Computed values

compound & theory & remark & adsorption energy E_ads (upper-face physisorbed state, negative if bound) [eV] \\
\hline
one Ne atom on free-standing monolayer 1H-MoSe2 with O in place of one Se of the upper face & r2SCAN+rVV10 & r2SCAN+rVV10 missed its lab check on the few such cases measured & -0.085 \\